With r2SCAN meta-GGA, we obtain for tetragonal Cu8Pt (I4/mmm) a density ρ of 10.89 g/cm3, an energy relative to the most stable decomposition products of 5 meV atom⁻¹, a cohesive energy Ec of 4.17 eV/atom and a DOS(EF) of 0.28 per eV per atom.
With r²SCAN+rVV10, we obtain for monoclinic Al2Cu2HgTe10Zn5 (C2) a density ρ of 5.81 g/cm3, an energy relative to the most stable decomposition products of 3 meV atom⁻¹ and a cohesive energy Ec of 2.92 eV/atom.